Calculated properties

tantalum disilicide [P6_222, No. 180], Pt-for-Ta substitution (Pt(Ta)); GGA-PBEsol (remark: not checked against measurements); formation energy relative to that of Pt's most stable site (extreme Ta-rich limit, where a native defect costs no energy) 3.38 eV; formation energy relative to that of Pt's most stable site (extreme Si-rich limit, where a native defect costs no energy) 0.00 eV; formation energy relative to that of Pt's most stable site (chemical potentials midway between their two extremes) 0.27 eV